bulk solid phase of MgF2 (P42/mnm), etch reaction MgF2(s) + CH3COOH(g) → MgF(CH3COO)(g) + HF(g)
functional: rev-vdW-DF2//r2SCAN+rVV10
remark: only r2SCAN+rVV10 has a lab check's verdict
overall ΔE per removed atom: 3.41 eV

bare bixbyite Sc2O3(111), reaction Sc* + 3 CH3COOH(g) → Sc vacancy holding 3 H + Sc(CH3COO)3(g) at a top Sc atom (originally bonded to 5 O), 1.67 nm² cell
functional: RPBE//r2SCAN+rVV10
remark: r2SCAN+rVV10 missed its lab check on which materials etch
overall ΔE per removed atom: -0.67 eV

LiF(100), reaction Li* + F* + Hacnac(g) → Li vacancy + Li(acnac)(g) + HF(g) (acnac = 4-iminopent-2-en-2-olate) at a top Li atom (originally bonded to 5 F), 1.18 nm² cell
functional: r2SCAN+rVV10
remark: this method missed its lab check on which materials etch
overall ΔE per removed atom: 3.88 eV

GaF3 (01-12) facet at its site of sixfold coordination, reaction Ga* + 3 F* + 3 SiBr4(g) → Ga vacancy + GaBr3(g) + 3 SiFBr3(g) at a top Ga atom (originally bonded to 6 F), simulation cell with a 2.01 nm² cross-section parallel to the surface
functional: r2SCAN+rVV10
remark: this method missed its lab check on which materials etch
overall ΔE per removed atom: 1.46 eV

bulk solid phase of AgCl (Fm-3m), etch reaction AgCl(s) + HBr(g) → AgBr(g) + HCl(g)
functional: ωB97M-V//r2SCAN+rVV10
remark: only r2SCAN+rVV10 has a lab check's verdict
overall ΔE per removed atom: 2.04 eV

adsorbate-free MgO(100), reaction Mg* + 2 HCl(g) + 2 NMe3(g) → Mg vacancy holding 2 H + MgCl2(NMe3)2(g) at a top Mg atom (originally bonded to 5 O), simulation cell with a 1.41 nm² cross-section parallel to the surface
functional: rev-vdW-DF2//r2SCAN+rVV10
remark: not checked against measurements
overall ΔE per removed atom: -1.38 eV

CuI(110), reaction Cu* + I* + 2 PMe3(g) → Cu vacancy + CuI(PMe3)2(g) at a top Cu atom (originally bonded to 3 I), 1.52 nm² cell
functional: HSE06-D3(BJ)//r2SCAN+rVV10
remark: not checked against measurements; includes a rearrangement of the surface; the vacancy's form may be peculiar to r2SCAN+rVV10
overall ΔE per removed atom: 1.20 eV

bulk solid phase of FeF3 (R-3c), etch reaction FeF3(s) + 3 CH4(g) → Fe(CH3)3(g) + 3 HF(g)
functional: rev-vdW-DF2//r2SCAN+rVV10
remark: only r2SCAN+rVV10 has a lab check's verdict
overall ΔE per removed atom: 6.34 eV

(111) CaF2 surface, reaction Ca* + 2 F* + 2 SiH4(g) → Ca vacancy + CaH2(g) + 2 SiH3F(g) at a top Ca atom (originally bonded to 7 F), simulation cell with a 1.52 nm² cross-section parallel to the surface
functional: ωB97M-V//r2SCAN+rVV10
remark: r2SCAN+rVV10 missed its lab check on which materials etch
overall ΔE per removed atom: 8.78 eV

ScF3(100) at its fivefold site, reaction Sc* + 3 F* + 2 CH3CN(g) → Sc vacancy + ScF3(CH3CN)2(g) at a top Sc atom (originally bonded to 5 F), simulation cell with a 1.62 nm² cross-section parallel to the surface
functional: ωB97M-V//r2SCAN+rVV10
remark: not checked against measurements; includes a rearrangement of the surface; the vacancy's form may be peculiar to r2SCAN+rVV10
overall ΔE per removed atom: 3.53 eV

bulk solid phase of PbF2 (Fm-3m), etch reaction PbF2(s) + 2 HBr(g) → PbBr2(g) + 2 HF(g)
functional: RPBE//r2SCAN+rVV10
remark: only r2SCAN+rVV10 has a lab check's verdict
overall ΔE per removed atom: 0.27 eV

(110) NiF2 surface, reaction Ni* + 2 F* + CH3OH(g) → Ni vacancy + NiF(OCH3)(g) + HF(g) at a top Ni atom (originally bonded to 5 F), simulation cell with a 1.20 nm² cross-section parallel to the surface
functional: r2SCAN+rVV10
remark: this method missed its lab check on which materials etch
overall ΔE per removed atom: 5.67 eV